First-principles data

Formula  System  Method  Remark  Energy of absorption per Cl atom from HCl gas, releasing ½ H₂ gas (negative for exothermic uptake) [eV]  E − E(Cl on surface) [eV]
interstitial Cl in the subsurface of Al-terminated Al₃Ti(110)  Cl areal density 1.4 nm⁻², energetically preferred site between 2.15 and 5 Å deep  RPBE on rescaled rev-vdW-DF2 geometries  the same calculation in rev-vdW-DF2 missed its lab check on pure metals; metastable, as a structure with a displaced host atom lies over 1 eV lower  4.73  5.77